crystal, system, functional, remark, isotropic ¹¹⁵In hyperfine coupling [MHz], principal ¹¹⁵In hyperfine value (smallest in size) [MHz], principal ¹¹⁵In hyperfine value (middle in size) [MHz], principal ¹¹⁵In hyperfine value (largest in size) [MHz]
"a-InGaZnO4 (low density, 4.75 g/cc)", "In atom (neighbours O at 2.07, 2.09, 2.17, 2.18 and 2.28 Å; nearest metal Ga at 3.01 Å; 4.96 Å from the defect) at an O vacancy (charge +1; the missing O was bonded to 2 Ga and 1 Zn; nearest metals Ga at 1.7 Å, Ga at 1.9 Å, Zn at 2.3 Å, Ga at 3.6 Å and In at 3.8 Å)", r²SCAN, not checked against measurements; a learned potential made the glass; this method's Ga and In couplings were 30 to 70% too small in two measured radicals; the isotropic part lacks core polarization; this form is never the stable one in HSE06, 145, 143, 143, 148